PBEsol on r2SCAN+rVV10 geometries run on free film of layered hexagonal (P63/mmc) ZnO, no adsorbates, from bulk and surface energetics alone (remark: the same calculation in r2SCAN+rVV10 missed its lab check; rough under about 2 nm) finished: thickness below which it is more stable than the wurtzite (P63mc) phase (at that phase's density) = 1.3 nm